Computed values

SiHCl₃ on the fluorinated rutile SnO₂(110) surface carrying 4.7 terminal and 4.7 bridging F atoms per nm², intact molecule, surface coverage 0.78 nm^-2; r2SCAN+rVV10 (remark: not checked against measurements; depends on the slab's thickness; at best metastable, as a reacted form is lower in r2SCAN+rVV10); adsorption energy E_ads (negative = exothermic) -0.43 eV
gas-phase addition pathway from WOF₄ + HCOOH to W(HCOO)(OH)F₄; PBE0-D3(BJ)//ωB97X-D3(BJ) (remark: not checked against measurements; a species has a lower isomer); Δ_rH(298 K) 6.1 kJ mol⁻¹